Relaxed structures from a DFT study of the aqueous cleavage of the Si-C bond of Si(OH)2F-CH2SiH3 (a cluster model of SiC or SiCO) by HF with H3O⁺; 3 further explicit waters, its parts already together

They can include metastable forms and fragments. Learned potentials proposed many of the starting structures.

The reactants' complex (1 C, 2 F, 17 H, 6 O and 2 Si atoms, charge +1, singlet), relaxed in B3LYP-D4 in a continuum of water:
28
pbc="F F F"
O 0.737 -0.832 -1.252
Si 0.347 -1.979 -0.163
O 0.644 -1.343 1.327
F 1.377 -3.217 -0.339
C -1.363 -2.59 -0.391
Si -2.79 -1.381 -0.187
F 3.105 0.319 -1.201
O -0.65 1.404 -1.979
O 2.963 2.014 0.481
O -1.064 2.406 0.248
O 0.685 1.334 1.774
H 1.644 -0.431 -1.253
H 0.528 -1.88 2.126
H -1.441 -3.055 -1.389
H -1.51 -3.4 0.347
H -2.838 -0.43 -1.325
H -2.65 -0.608 1.072
H -4.072 -2.129 -0.144
H 3.07 1.055 -0.464
H -1.489 1.164 -2.405
H -0.901 1.991 -0.731
H -0.194 0.546 -1.789
H 2.168 1.807 1.04
H 3.728 1.992 1.079
H -0.376 1.99 0.894
H -0.893 3.364 0.211
H 0.588 1.538 2.718
H 0.647 0.348 1.692

The products' complex (1 C, 2 F, 17 H, 6 O and 2 Si atoms, charge +1, singlet), relaxed in B3LYP-D4 in a continuum of water:
28
pbc="F F F"
O -2.624 1.016 1.111
Si -1.572 0.439 2.173
O -0.072 0.98 1.95
F -1.569 -1.161 2.202
C -0.617 -1.297 -1.124
Si 0.338 -2.876 -0.828
F -2.109 0.846 3.622
O -1.77 1.858 -1.344
O 2.428 0.591 -0.903
O 0.559 2.251 -0.263
O 2.089 -0.358 1.738
H -2.351 1.286 0.197
H 0.32 1.882 0.644
H -0.637 -1.048 -2.197
H -1.656 -1.394 -0.772
H -0.297 -4.029 -1.521
H 1.732 -2.753 -1.335
H 0.409 -3.197 0.622
H 2.221 -0.026 -1.625
H 3.284 0.986 -1.136
H -0.284 2.132 -0.817
H -1.817 1.184 -2.043
H -0.143 -0.461 -0.589
H 0.759 0.376 1.949
H 1.29 1.629 -0.617
H -2.233 2.637 -1.696
H 2.308 -0.17 0.798
H 2.012 -1.323 1.805

An intermediate (1 C, 2 F, 17 H, 6 O and 2 Si atoms, charge +1, singlet), relaxed in B3LYP-D4 in a continuum of water:
28
pbc="F F F"
O -1.415 0.083 -1.992
Si -1.089 0.944 -0.581
O 0.553 1.253 -0.191
F -1.127 2.44 -1.433
C -2.424 1.434 0.626
Si -1.769 2.21 2.198
F -0.853 -0.599 0.237
O 3.054 -1.877 0.357
O 0.646 -2.526 -0.498
O 0.161 -1.942 -2.881
O 2.012 0.249 1.496
H -1.613 0.66 -2.746
H 0.899 2.103 -0.503
H -3.109 2.161 0.16
H -3.012 0.549 0.919
H -2.877 2.56 3.127
H -0.854 1.282 2.914
H -1.014 3.457 1.906
H -0.466 -1.206 -2.649
H 3.472 -2.526 0.949
H 2.448 -0.575 1.106
H 3.724 -1.662 -0.315
H 1.598 -2.332 -0.237
H 0.079 -1.797 -0.1
H -0.369 -2.606 -3.35
H 0.524 -2.382 -1.533
H 1.341 0.68 0.749
H 1.481 -0.032 2.263

An intermediate (1 C, 2 F, 17 H, 6 O and 2 Si atoms, charge +1, singlet), relaxed in B3LYP-D4 in a continuum of water:
28
pbc="F F F"
O 0.705 -1.173 0.819
Si 1.559 0.265 1.014
O 0.674 0.855 -0.62
F 2.91 0.419 0.11
C 0.833 1.702 1.935
Si -0.635 1.268 3.02
F 2.439 -0.347 2.318
O -1.53 -1.565 -0.403
O 1.312 -0.567 -2.807
O -0.859 -2.247 -2.741
O -2.053 1 -0.681
H 0.906 -1.854 1.48
H -0.308 0.985 -0.617
H 1.61 2.102 2.608
H 0.526 2.514 1.258
H -1.058 2.45 3.816
H -0.296 0.171 3.963
H -1.794 0.828 2.201
H 1.417 -0.03 -3.61
H -1.882 -0.629 -0.511
H -0.031 -1.722 -2.871
H -0.648 -1.451 0.099
H 2.17 -1.008 -2.685
H 0.901 0.343 -1.447
H -0.601 -3.178 -2.827
H -1.282 -1.897 -1.36
H -2.458 1.319 -1.504
H -2.525 1.446 0.041
